DFT results

## tetragonal NiMo8 (I4/mmm)
HSE06 results
density of states within about 0.2 eV of the Fermi level: 0.609 states/eV per atom

## tetragonal Fe5ZrSc4 (P4/mmm)
HSEsol results
density of states within about 0.2 eV of the Fermi level: 0.585 states/eV per atom
spin polarisation near the Fermi level: -19.50 %
largest spin moment on one atom: 3.097 μB